First-principles data

Compound	System	Functional	Remark	Stable defect charge from VBM to CBM of amorphous InGaZn<sub>4</sub>O<sub>7</sub> [e]
extra H atom at an interstitial site near the amorphous HfO<sub>2</sub>/amorphous InGaZn<sub>4</sub>O<sub>7</sub> interface	amorphous InGaZn<sub>4</sub>O<sub>7</sub> layer, 6.4 Å away from interface 2, bonded to 1 oxygen when the charge is +1 and to 1 gallium when it is -1	TASK	one site in one model; shallow levels aren't counted	1